Compound & Space group & System & Functional & Result \\
\hline
Sb2Sr2Te(100) slab & I4/mmm, no. 139 & 6.4 Å film & SevenNet-0 (machine-learned potential) & surface energy 0.51 J/m2 \\
Pd6Ni2AgSn3 & C2/m & - & SevenNet-l3i5 (machine-learned potential) & bulk modulus 143 GPa \\